First-principles data

rhombohedral InCdSbTe in #160 by the study of doping limits (r²SCAN+rVV10, against HSE06's band edges) => n-type doping limit below the conduction-band bottom -0.26 eV, p-type doping limit above the valence-band top 0.03 eV, higher doping limit 0.03 eV
orthorhombic InLaO3(121) surface in #62 by r²SCAN => ionization energy 6.01 eV
BaGe4O9 in P321, start: r²SCAN by G0W0 from r²SCAN => least direct gap by G0W0 from r2SCAN 6.17 eV, excess of the least direct gap over the band gap by G0W0 from r2SCAN 0.01 eV
tetragonal GaZn2CuTe4 in #121, neutral V_{Cu} defect, Cu-rich by r²SCAN => formation energy 0.42 eV